Simulation summary

tetragonal Rb2ZrAs2 [P-4m2]
functional: r2SCAN+rVV10
remark: without LO-TO splitting
highest Γ-point phonon frequency: 230 cm^-1

Ta13Nb2 [P42/mnm], (221) surface
functional: r²SCAN
surface energy: 2.80 J/m²

trigonal HgTe2 [P3_221]
functional: r2SCAN+rVV10
density: 7.78 g cm⁻³
energy relative to competing phases: 34 meV atom⁻¹
crystal binding energy relative to isolated atoms: 1.97 eV per atom

Ta4GaC4 [I4/m]
functional: GGA-PBEsol
ΔE_f: -0.27 eV per atom

TcGa2Sn [Cmce]
functional: r2SCAN+rVV10
V/N: 19.9 Å^3/atom

trigonal NdTiTaO6 [P312]
functional: r2SCANh
remark: 4f levels left out
calculated minimum direct band gap: 4.95 eV
calculated E_g^SOC: 4.89 eV

rhombohedral Mg3AlB6O [R3m]
functional: r²SCAN
calculated electronic band gap: 0.00 eV

triclinic Cs4KBaNi6O12 [P-1]
functional: r2SCAN+U
density: 5.02 g cm⁻³

orthorhombic ScSbS3 [Pnma]
functional: r2SCANh, of the electrons alone, at long wavelengths
refractive index anisotropy (Δn): 0.082
optical index n: 2.937

orthorhombic Cu3Au3Nb2Se8 [P222]
functional: r²SCAN
total magnetic moment per atom: 0.00 μB per atom

CdIn2TiO6 [R3]
functional: G0W0 from r2SCAN
electron energy at the onset of rapid impact ionization from G0W0: 8 eV
calculated G0W0 band gap used for the impact ionization rates: 3.93 eV
onset energy of fast impact ionization for holes (G0W0): 6.3 eV
G0W0 quasiparticle lifetime of electrons 15 eV above the conduction band minimum: 1.06 fs

orthorhombic MgRh2PdBi2 [Cmmm], (001) surface plane
functional: r²SCAN
work function: 4.22 eV